Formula, Case, Method, Remark, Result
a free-standing (111) film of 5 cation layers cut from polar orthorhombic (Pca21) HfO2, "polar axis c, at -1.5% biaxial strain, with 1 × (OH⁻ added on the positive face and H⁺ added on the negative face) per 44 Å² cell", r2SCAN+rVV10, not checked against measurements; sensitive to the arrangement of H; the k-mesh can miss a band edge, "electron affinity (from the bulk band edge, polarization's positive face) 1.95 eV; electron affinity (from the bulk band edge, polarization's negative face) 1.64 eV"
"freestanding Hf0.5Zr0.5O2 membrane with (011) faces and 8 cation layers, derived from the polar oIII polymorph (Pca2_1)", "c-axis polarization, alternating hafnium and zirconium planes, H2O uptake of 2 per 37 Å² per side", one-shot HSE06 on r2SCAN+rVV10 orbitals and geometries, not checked against measurements; it may have no barrier to the lower form; sensitive to the arrangement of H; only metastable; the k-mesh can miss a band edge, "electron affinity (from the bulk band edge, polarization's positive face) -0.24 eV; electron affinity (from the bulk band edge, polarization's negative face) 1.90 eV"
isolated slab with 6 metal-atom layers built from bulk P21/c ZrO2 in the (001) orientation, 27 Å² surface cell with 1 O chemisorbed on each side of the slab in a peroxide configuration, one-shot HSE06 on r2SCAN+rVV10 orbitals and geometries, not checked against measurements; the k-mesh can miss a band edge, "electron affinity (from the bulk band edge, mean of both faces) 2.98 eV"
"substrate-free TiO2 film (tetragonal rutile, P42/mnm) with (110) orientation and 4 layers of cations", "(2×1) surface cell of 38 Å², 2 H2O adsorbed per side", one-shot HSE06 on r2SCAN+rVV10 orbitals and geometries, not checked against measurements; sensitive to the arrangement of H; one-shot gaps come out too wide in this compound; the k-mesh can miss a band edge, "electron affinity (from the bulk band edge, mean of both faces) 3.06 eV"